DFT results

[GGA-PBEsol] hexagonal Ag3 Si2 Y1 [P6/mmm]: calculated band-gap energy = 0.00 eV
[GGA-PBEsol] AgCu4NiSn2 [Amm2], +0.5% biaxial strain in the (100) plane: length of lattice vector a = 4.331 angstrom, unit-cell parameter b = 5.544 angstrom, c-axis lattice parameter = 9.596 angstrom, ρ_calc = 9.487 g/cm3, mean NN distance = 2.630 angstrom, distance from nickel to the closest atom in its first coordination shell = 2.649 angstrom
[GGA-PBEsol] L11 NiCu [R-3m], +2% biaxial strain in the (0001) plane, other dimensions held: mean carrier speed at the Fermi energy = 3.339 10⁵ m/s, largest atomic spin magnetic moment = 0.129 μ_B, mean in-plane stress σ∥ (positive = tensile) = 8.470 GPa
[HSE06@PBE] fluorite CdF2 [Fm-3m]: calculated band-gap energy = 4.92 eV [observed: band gap = 8.0 eV (approximate value)]
[PET-OMat-S (machine-learned potential)] PbSiGe2 [P-4m2] (remark: without LO-TO splitting): highest-frequency Γ mode without LO–TO splitting = 333 1/cm
[AM05] tetragonal Hf1 O4 W1 [P4/mmm]: volume = 10.2 Å3/atom
[HSE] CuBr [Pa-3], at 4 GPa: calculated band-gap energy = 1.86 eV [observed: CuBr (cubic (Td), F-43m) at ambient pressure: band gap = 3.08 eV (single crystal, direct)]
[PET-MAD-S 1.6 (machine-learned potential)] MgCd2ZnS4 [P3m1], -2.4% uniaxial strain along [11-20]: volume = 23.0 Å3/atom
[WC] tetragonal As1 Bi1 Ca2 K2 [P4mm]: calculated band-gap energy = 0.90 eV
[r²SCAN] orthorhombic Cr1 Mo1 O6 [Amm2], +1.5% (001) biaxial strain, out-of-plane dimension fixed: hole conductivity effective mass (directional harmonic mean) = 1.602 mₑ, strain-induced change in total energy = 3.745 meV per atom, mean in-plane stress σ∥ (positive = tensile) = 3.143 GPa
[GGA-PBE] tetragonal Cd1 Fe1 Te2 [P-4m2]: total magnetic moment per atom = 0.00 μ_B/atom
[GGA-PBEsol] cubic Cu1 Ir1 Ni1 Ru1 [F-43m]: E_form = 0.30 eV/atom
[HSE06@PBE] monoclinic Ge1 N4 Si2 [Pm], under biaxial strain of +3% in the (001) plane: calculated Eg (direct) = 4.993 eV
[LAK] AlCu2InO4 [P2/m] (remark: doubtful: it includes the strain energy of another functional's geometry): E_form = -1.88 eV/atom
[MACE-MPA-0 (machine-learned potential)] ZrSi3C2Ge2 [P3m1] (remark: doubtful: it relaxed to a cell whose proportions differ from the given one's by over 8%): volume = 15.4 Å3/atom
[GGA-PBEsol] TiC3O8 [Cmmm] (remark: doubtful): hole conductivity effective mass (directional harmonic mean) = 0.812 mₑ
[LDA] ScAgBr4 [P2/m]: E_form = -1.52 eV/atom
[GGA-PBE] Ga1 Te1, free-standing 2D crystal, -0.75% in-plane biaxial strain: electron affinity χ = 3.84 eV
[PBE+D3(BJ)] hexagonal S1 Se1 W1 [P-6m2], -3% (0001) biaxial strain, out-of-plane dimension fixed: electron effective mass = 0.38 mₑ
[vdW-DF-cx] bismoclite (BiOCl) [P4/nmm] (remark: doubtful: it relaxed to a cell whose proportions differ from the given one's by over 8%): electron effective mass = 0.36 mₑ
[GGA-PBE] tetragonal ordered Li0.5Na0.5O [P4/mmm]: volume = 11.6 Å3/atom
[PBE+U] monoclinic Ba1 Lu2 Ni2 O7 [C2/m]: largest atomic spin magnetic moment = 1.460 μ_B
[PET-OMat-S (machine-learned potential)] monoclinic ordered NbWAs1.5P2.5 [Cm], +2% [010] uniaxial strain: strain-induced change in total energy = 4.108 meV per atom, uniaxial stress (tension positive) = 3.754 GPa
[SevenNet-0 (machine-learned potential)] tetragonal Ba2 O6 Sn1 Ti1 [P4mm], Pm starting geometry: E_form = -2.69 eV/atom